r2SCAN gives a neutral vacancy on the Zn sublattice (site 4 of 5) in Mg$_{3}$Zn$_{5}$S$_{5}$Te$_{3}$ (space group No. 156) (48-atom supercell, referenced to the pure elements) an E$_{form}$ of 3.26 eV.

PBEsol gives a neutral Fe vacancy in MgFeIr2 (space group Fm-3m) (32-atom cell, from the pure elements) an E$_{form}$ of 2.97 eV.

PBEsol predicts that a neutral vacancy on the Pt sublattice in Pt$_{2}$Te$_{3}$ (space group No. 167) (30-atom cell, Te-rich growth conditions) has an E$_{form}$ of -0.08 eV.

PBEsol gives neutral antisite Al on the As sublattice (next to 2 Al and 2 In) in InAl$_{2}$As$_{3}$ (space group No. 36) (36-atom supercell, referenced to the pure elements) an E$_{form}$ of 3.06 eV.

r2SCAN-L gives a neutral vacancy on the Nb sublattice in NbSi$_{7}$C$_{8}$ (space group No. 115) (64-atom supercell, referenced to the pure elements) (remark: doubtful: it includes the strain energy of another functional's geometry) an E$_{form}$ of 2.13 eV.

r2SCAN predicts that neutral antisite Al on the Ni sublattice in Pt$_{3}$NiAl$_{5}$ (space group No. 156) (36-atom supercell, referenced to the pure elements) (remark: doubtful) has an E$_{form}$ of -1.78 eV.

r2SCAN+D3(BJ)-ATM gives a neutral Al vacancy (site 4 of 5) in GaAl5P2As4 (space group P3m1) (48-atom cell, from the pure elements) (remark: doubtful: it includes the strain energy of another functional's geometry) an E$_{form}$ of 5.01 eV.

WC predicts that neutral antisite Sb on the In sublattice in InAu$_{2}$Sb (space group No. 187) (32-atom supercell, referenced to the pure elements) (remark: doubtful: it includes the strain energy of another functional's geometry) has an E$_{form}$ of 0.69 eV.

MACE-MPA-0 (machine-learned potential) predicts that a neutral Al vacancy in NiAs-type AlP (space group P63/mmc) (72-atom cell, P-rich) has an E$_{form}$ of 1.21 eV.

PBEsol predicts that neutral antisite Ni on the Pt sublattice (next to 4 Fe, 4 Ni and 4 Pt) in Fe$_{2}$Pt$_{3}$Ni$_{3}$ (space group No. 22) (32-atom supercell, referenced to the pure elements) (remark: doubtful: it relaxed to a cell whose proportions differ from the given one's by over 8%) has an E$_{form}$ of 0.20 eV.

MS-B86bl predicts that neutral antisite W on the Ru sublattice in WRuGe$_{2}$ (space group No. 225) (32-atom supercell, referenced to the pure elements) (remark: doubtful: it includes the strain energy of another functional's geometry) has an E$_{form}$ of 0.32 eV.

rVV10 predicts that a neutral vacancy on the Te sublattice (next to 1 Hf and 2 Ta) in HfTaSe$_{2}$Te$_{2}$ (space group No. 2) (24-atom supercell, referenced to the pure elements) (remark: doubtful: it relaxed to a cell whose proportions differ from the given one's by over 8%) has an E$_{form}$ of 2.14 eV.

LDA predicts that neutral antisite Mg on the Y sublattice in Mg$_{3}$YZn$_{3}$ (space group No. 176) (28-atom supercell, referenced to the pure elements) has an E$_{form}$ of 0.97 eV.

r2SCAN gives neutral antisite Zn on the Ni sublattice (11-fold site) in ZrNi$_{5}$Zn$_{7}$ (space group No. 5) (26-atom supercell, referenced to the pure elements) an E$_{form}$ of 0.23 eV.

HSE06 gives a neutral Te vacancy (site 3 of 3) in CsRbTe3 (space group Cc) (30-atom cell, from the pure elements) (remark: doubtful: it includes the strain energy of another functional's geometry) an E$_{form}$ of 0.49 eV.

LDA predicts that a neutral vacancy on the La sublattice in La$_{2}$CuGa$_{4}$Al$_{3}$ (space group No. 115) (30-atom supercell, referenced to the pure elements) (remark: doubtful: it includes the strain energy of another functional's geometry) has an E$_{form}$ of 3.73 eV.

r2SCAN gives a neutral vacancy on the Cd sublattice (site 2 of 4) in Cd$_{4}$S$_{3}$Te (space group No. 6) (32-atom supercell, referenced to the pure elements) an E$_{form}$ of 3.97 eV.

LDA gives a neutral vacancy on the Br sublattice (3-fold site) in RbTaSBr$_{4}$ (space group No. 5) (28-atom supercell, referenced to the pure elements) (remark: doubtful: it includes the strain energy of another functional's geometry) an E$_{form}$ of 3.56 eV.

HSE06 gives a neutral vacancy on the Sb sublattice (site 6 of 6) in InGa$_{7}$Sb$_{8}$ (space group No. 25) (32-atom supercell, referenced to the pure elements) (remark: doubtful: it includes the strain energy of another functional's geometry) an E$_{form}$ of 3.30 eV.

r2SCAN predicts that a neutral Au vacancy in LaAuSTe (space group Pbcm) (32-atom cell, from the pure elements) has an E$_{form}$ of 0.53 eV.

PBEsol predicts that neutral Li at an interstitial site in MgZn$_{7}$S$_{4}$Se$_{4}$ (space group No. 156) (48-atom supercell, referenced to the pure elements) has an E$_{form}$ of 0.65 eV.

HSE06 gives a neutral vacancy on the Al sublattice (site 3 of 3) in Ca$_{2}$PtPd$_{3}$Al$_{4}$ (space group No. 115) (30-atom supercell, referenced to the pure elements) (remark: doubtful: it includes the strain energy of another functional's geometry) an E$_{form}$ of 1.69 eV.

r2SCAN+SOC gives a neutral vacancy on the Pt sublattice in Pt$_{6}$Ga$_{8}$Si (space group No. 148) (30-atom supercell, referenced to the pure elements) (remark: doubtful: it includes the strain energy of another functional's geometry) an E$_{form}$ of 1.88 eV.

PBEsol gives a neutral Ga vacancy (site 4 of 4) in Ga2BP3 (space group P3m1) (48-atom cell, from the pure elements) (remark: doubtful) an E$_{form}$ of 3.12 eV.

r2SCAN+rVV10 predicts that a neutral vacancy on the Sb sublattice (site 1 of 4) in Ge$_{2}$Sb$_{4}$STe$_{7}$ (space group No. 6) (28-atom supercell, referenced to the pure elements) (remark: doubtful: the cells may differ in a second way, such as a distortion that only some of them made, so their differences needn't come from the stated change) has an E$_{form}$ of 1.08 eV.

PBEsol gives a neutral vacancy on the Al sublattice (site 2 of 2) in Ga$_{2}$Al$_{4}$P$_{3}$Sb$_{3}$ (space group No. 115) (24-atom supercell, referenced to the pure elements) an E$_{form}$ of 2.80 eV.

rMS-RPBEl gives a neutral Pt vacancy in TiPtSi (space group Pnma) (24-atom cell, from the pure elements) (remark: doubtful: it includes the strain energy of another functional's geometry) an E$_{form}$ of 3.07 eV.

r2SCAN predicts that a neutral Cr vacancy in NbMoCr4 (space group F-43m) (24-atom cell, from the pure elements) has an E$_{form}$ of 2.04 eV.

LDA gives a neutral Sb vacancy (next to 3 Al and 1 Ga) in Ga3AlP2Sb2 (space group P3m1) (32-atom cell, from the pure elements) (remark: doubtful: it includes the strain energy of another functional's geometry) an E$_{form}$ of 2.89 eV.

r2SCAN predicts that neutral antisite Ag on the K sublattice in K$_{2}$AgCoH$_{6}$ (space group No. 164) (30-atom supercell, referenced to the pure elements) has an E$_{form}$ of 2.18 eV.

r2SCAN predicts that neutral antisite As on the Nb sublattice in BaNbAs (space group No. 129) (24-atom supercell, referenced to the pure elements) has an E$_{form}$ of 0.69 eV.

SevenNet-0 (machine-learned potential) gives a neutral Al vacancy (9-fold site) in Sc3NiAl5 (space group P31m) (27-atom cell, from the pure elements) an E$_{form}$ of 1.10 eV.